evGW0@r²SCAN predicts that a 2D sheet of orthorhombic SiAs₂ (1L nanosheet) has a theoretical direct band gap of 2.750 eV.